## thermal Ir ALD on Ir(111) using Ir(EtCp)(CO)2 followed by CH3CH2I and then H2, doses: 10 Pa for 2 s then 100 Pa for 10 s then 100 Pa for 10 s, with 5 s purges
a mean-field microkinetic model on r2SCAN+rVV10//rev-vdW-DF2 (worse than guessing on published processes) results
remark: this model missed its lab check; the precursor already loosens a ligand as it lands; the model has no sink for the precursor's carbon, so any that stays limits growth; self-limited growth; may be a numerical spike; growth that counts as self-limited may still rise with the dose
net Ir growth per cycle (400 °C): 17 atoms/nm²